First-principles data

Calculations on the (001) Sn4AuSb surface (space group C2/c) (slab thickness = 5.9 Å) with DFT (PBEsol) yield a mean nearest-neighbour (NN) spacing of 2.835 Å, a film thickness measured between the outermost atomic centers of 4.039 Å and a minimum distance between any two atoms of 2.809 Å.

With hybrid DFT (HSE06), we obtain for the (11-20) facet of potassium hexafluoroarsenate(V) (space group R-3m) (slab thickness = 11.2 Å) a mean nearest-neighbour (NN) spacing of 1.877 Å, a film thickness measured between the outermost atomic centers of 10.09 Å and a minimum distance between any two atoms of 1.721 Å.